DFT results

Q: What does r2SCAN+rVV10//rev-vdW-DF2 give for the reaction Ru(cymene)(chd)* → Ru(cyclo[C(C(CH3)2)CHCHC(CH3)CHCH])(chd)* + H* on Ru(10-11) (chd: 1,3-cyclohexadiene, cymene: p-cymene) (remark: this method puts whole depositions too far uphill; an adsorbate's ring lies on the surface, and has nearly left its metal)?
A: The reaction energy (each species adsorbed separately) is -3.94 eV.

Task: estimate the rev-vdW-DF2 result for a lone Sb atom adsorbed on H-covered Si(100)-2×1 (two H per dimer, one on each Si atom) (remark: not checked against measurements).
Answer: adsorption energy from the free atom (negative if bound) -2.205 eV

Q: What does rev-vdW-DF2 give for a cluster of 3 Co atoms on adsorbate-free Ge(100) in the p(2×2) buckled-dimer reconstruction (lowest-energy structure found, surface reactions included) (remark: the same calculation in r2SCAN+rVV10 missed its lab check; may include a change of the surface itself; an atom lies within the surface; includes the cost of raising sunken adatoms to the surface; it reacts with the surface, and a lower structure may well be missing)?
A: The binding energy per atom against isolated adatoms (positive if bound) is 0.08 eV.

Q: What does r2SCAN give for a Ga atom (bonded to 4 O; 3.71 Å from the defect) at an O vacancy (charge 0; the missing O was bonded to 2 In and 2 Zn; nearest metals Zn at 1.4 Å, In at 1.8 Å, Zn at 2.3 Å, In at 3.1 Å and Zn at 3.2 Å) in amorphous multicomponent oxide with In, Ga and Zn cations in a mole ratio of 1:3:2 (remark: not checked against measurements; a learned potential made the glass; with the core hole its sign may differ)?
A: The initial-state Ga 1s binding-energy shift (relative to its element's mean in the defect-free film) is -0.37 eV and the initial-state Ga 1s binding-energy shift (relative to the same atom without the defect) is -0.16 eV.

Q: What does optB88-vdW on rev-vdW-DF2 geometries give for an ordered monolayer of C6H6O (R-OH → RO* + H*, R = phenyl, H* on a surface anion) on pristine (10-10) face of AlN (molecules packed at 3.24 per nm², 1 to a cell) (remark: this kind of calculation missed its lab check; such changes were mostly too negative)?
A: The change in work function on coating (the step in the vacuum level, with no band bending) is -0.85 eV.

Task: estimate the HSE06 result for Bi_Hf in zircon-type HfSiO4 (spin magnetic moments of 1 and 0 μB in charge states 0 and -1, respectively) (remark: such values missed their lab check).
Answer: relaxation energy (charge 0, from the geometry of charge -1) 0.89 eV, Huang Rhys factor (charge 0, from the geometry of charge -1) 15, effective phonon energy (charge 0, along the 0/-1 configuration coordinate) 50 meV, relaxation energy (charge -1, from the geometry of charge 0) 0.98 eV, Huang Rhys factor (charge -1, from the geometry of charge 0) 17 and effective phonon energy (charge -1, along the 0/-1 configuration coordinate) 51 meV

Q: What does ωB97M-V/SMD//B3LYP-D4 give for the intermediate in the aqueous cleavage of the Si-O bond of Si(OSiH3)(CH3)2-OSiH3 (a cluster model of a low-k organosilicate) by water (helped by NH3) (3 further explicit waters, etchant at 1 mol/L, associative path; at this point: adduct)?
A: The Si-O Wiberg bond order (bond to the leaving group) is 0.44, the intrinsic atomic orbital charge on the central Si is 1.64 e and the intrinsic atomic orbital charge on the leaving O is -1.01 e.

Task: estimate the PBEsol on r2SCAN geometries result for Cd_Cu in CuAl2 [No. 140] (remark: not checked against measurements).
Answer: solution energy (against bulk Cd and bulk Cu) 1.60 eV

Task: estimate the r2SCAN with half a core hole result for an O atom (neighbours Ga at 1.80 Å (which has 4 O), Ga at 1.92 Å (5 O), In at 2.16 Å (6 O)) in non-crystalline In-Ga oxide of metal composition In:Ga = 2:1 (quenched structure 5, no defects, broadening of 1 eV, energy axis shifted so the ZnO peak matches experiment) (remark: such values missed their lab check; a learned potential made the glass).
Answer: onset of the O K-edge absorption (where the cross-section reaches 0.25 Mb) 532.34 eV, centroid of the O K-edge absorption (over 528 to 548 eV) 539.15 eV, peak energy of the O K-edge absorption (1st of 3 peaks) 534.7 eV, peak energy of the O K-edge absorption (2nd of 3 peaks) 540.3 eV and peak energy of the O K-edge absorption (3rd of 3 peaks) 546.4 eV

Q: What does rev-vdW-DF2 give for an ordered monolayer of the sulfonic acid C18H38O3S (R-SO3H → RSO3* + ½ H2, R = octadecyl) on bare Ta(110) surface (molecules packed at 5.21 per nm², 2 to a cell) (remark: this kind of calculation missed its lab check)?
A: The monolayer thickness (from the uncoated surface's top atom to the molecules', not counting H) is 24.0 Å.

Q: What does r2SCAN on HSE06 geometries give for Li_Ga in GaP (charge -1, spin 1/2, about C3v symmetry, nucleus: Ga with 4 P at 2.34 to 2.38 Å, 2.34 Å from the atom with the most spin, mean of 3 alike) (remark: the isotropic part lacks core polarization; in a test radical the isotropic part was over 25% off the all-electron value)?
A: The isotropic ⁶⁹Ga hyperfine coupling a is -39.9 MHz and the axial ⁶⁹Ga hyperfine coupling b (A∥ = a + 2b) is 2.07 MHz.

Task: estimate the r2SCAN on HSE06 geometries result for the Zn_Ga–Li_i pair in β-Ga2O3 (charge +2, spin 1, on the Ga site with 4 O at a mean 1.84 Å, about Cs symmetry, nucleus: O with 3 Ga at 1.86 to 1.99 Å, 2.43 Å from the atom with the most spin, mean of 2 alike).
Answer: quadrupole coupling eQVzz/h of ¹⁷O 1.87 MHz and net spin on the atom (in its Voronoi cell) 0.204 electrons

Q: What does rev-vdW-DF2 give for solid Fe(C8H10O4)(CO)3 (C8H10O4 has SMILES C=C(C(=C)C(=O)OC)C(=O)OC) (molecular solid, P21/c, 4 f.u. per primitive cell) (remark: this method missed its lab check on differences between like compounds)?
A: The change in zero-point energy on sublimation is -5.1 kJ/mol.

Q: What does r2SCAN+rVV10 give for a C atom (bonded to H, 2 C and Hf; one of 5 alike) of intact adsorbed HfCp(NMe2)3 on hydroxylated anatase TiO2(001) at a terminal OH coverage of 4.7 nm⁻² (surface coverage 0.78 nm⁻²) (remark: the real surface's full reconstruction is left out; at best metastable, as a reacted form is lower)?
A: The bond length C-H is 1.08 Å, the bond length C-C is 1.42 Å, the bond length C-Hf is 2.48 Å and the height above the adsorbate-free surface's top heavy atom is 3.1 Å.

Q: What does r2SCAN on r2SCAN+rVV10 geometries give for intact adsorbed WCl5 on p(2×1)-O/Mo(110) (0.5 ML, threefold hollow) (surface coverage 0.89 nm⁻²) (remark: partly dissociated, with a bond stretched by over 18%; at best metastable, as a reacted form is lower)?
A: The work function with the adsorbate is 5.68 eV.

Task: estimate the PBEsol ΔSCF on r2SCAN+rVV10 geometries result for an O atom (in C12H14O3Y; bonded to O and C; one of 2 alike) of the adsorbed product of the step O-Y(MeCp)2* + O3 → O-Y(MeCp)(MeCpO3)* (earlier: Y(MeCp)3 binds at O-H and loses MeCp as MeCpH) on α-cristobalite SiO2 (101) with silanol number αOH = 4.9 nm⁻² (single silanols) (surface coverage 0.61 nm⁻²) (remark: not checked against measurements; the product may have lower forms; less sure, as electrons probably drifted into a level that the hole pulls down).
Answer: core-level O 1s binding-energy shift (relative to O bonded to O in gaseous O3) -3.04 eV

Q: What does harmonic transition-state theory on rev-vdW-DF2 give for the reaction ScCp2Cl* → ScCpCl* + (Cp)* on Al/Sc-terminated Al3Sc(111) precovered with 10.3 H per nm² (surface cell area 2.03 nm²) (remark: this method missed its lab check on clean surfaces' barriers; any barrier to entering the layer is left out; DFT didn't follow the whole path; may be too fast, as any rise to the separated fragments isn't counted)?
A: The log10 of the reaction probability per collision from the gas (300 °C, if the layer doesn't block it) is -4.3.

Q: What does LAK on r2SCAN geometries give for a Zn atom (with a share of the trapped electrons; neighbours O at 1.95, 2.02 and 2.10 Å; nearest metal In at 2.69 Å; 1.61 Å from the defect) at an O vacancy (charge 0; the missing O was bonded to 2 In and 2 Zn; nearest metals Zn at 1.6 Å, In at 1.9 Å, In at 2.4 Å, Zn at 2.6 Å and Ga at 3.3 Å) in amorphous multicomponent oxide with In, Ga and Zn cations in a mole ratio of 1:1:2 (remark: such values missed their lab check; a learned potential made the glass; the sign means little, as η is near 1)?
A: The quadrupole coupling C_Q of ⁶⁷Zn is 14.7 MHz and the field-gradient asymmetry η is 1.

Task: estimate the LDA on r2SCAN+rVV10 geometries result for a shorted capacitor of polar (Pca21) ZrO2 (001) between Co-ended CoSi2(001) electrodes (8 cation planes thick, fluorite-type CoSi2 strained to fit the film, abrupt single-domain model, polarization counted from cubic fluorite) (remark: the same calculation in r2SCAN+rVV10 missed its lab check; includes any change in the interface's bonding).
Answer: change in the electron barrier on polarization switching (pointing away from the electrode minus toward it) -1.41 eV

Q: What does HISS give for one H substituting for O in amorphous In-Al-Zn oxide (In:Al:Zn = 3:1:2) (mean value over the sites) (remark: a learned potential made the glass; not checked against measurements; some of its traps are shallow in r2SCAN, and may ionise in a larger cell; at some sites another trap is over 1 eV lower)?
A: The transition level below conduction band (+1/-1) is -0.33 eV and the transition level below conduction band (+1/-1, after any downhill hop at each charge) is -0.49 eV.

Q: What does PBEsol give for the band of the O-H stretch of OH bonded to Hf (one mode per cell) at the reacting site after the step O-H* + O-Hf(OH)3* → (O)2Hf(OH)2* + H2O (earlier: HfCl4 binds at O-H and loses Cl as HCl, then H2O replaces the grafted group's Cl with OH, releasing HCl (three times)) on hydroxylated monoclinic HfO2(-111), with 2.3 terminal OH and 2.3 bridging OH per nm² (1.3 nm² cell) (remark: such values missed their lab check in r2SCAN+rVV10; the product may have lower forms)?
A: The harmonic wavenumber is 3817 cm-1.

Q: What does DD-PBE0 on HSE06 geometries give for Al on Si's site next to N on O's site in ZrSiO4 [I41/amd] (charge +3, spin 1/2, about C1 symmetry, nucleus: Si with 4 O at 1.62 to 1.64 Å, 3.04 Å from the atom with the most spin) (remark: the isotropic part lacks core polarization)?
A: The isotropic ²⁹Si hyperfine coupling a is 0.02 MHz and the axial ²⁹Si hyperfine coupling b (A∥ = a + 2b) is -0.47 MHz.

Task: estimate the r2SCAN+rVV10 result for the band of the antisymmetric N-C stretch of CH3 bonded to N (3 modes per cell) at the reacting site after the step O-H* + Hf(NMe2)4 → O-Hf(NMe2)3* + HNMe2 on MgO(111) surface carrying 13.1 bridging OH groups per nm² (cell area 0.9 nm²) (remark: such values missed their lab check in r2SCAN+rVV10; the product may have lower forms).
Answer: harmonic wavenumber (intensity-weighted mean) 1163 cm-1 and harmonic wavenumber with D in place of H 1169 cm-1

Q: What does PBEsol ΔSCF on r2SCAN+rVV10 geometries give for a C atom (bonded to 3 H and C; one of 6 alike) of intact adsorbed 2,2,6,6-tetramethyl-3,5-heptanedione (enol) on clean Cu(111) surface (surface coverage 0.67 nm⁻²) (remark: its lab check passed, but had no case like this)?
A: The core-level C 1s binding energy (from the Fermi level, calibrated to one measured line) is 284.59 eV.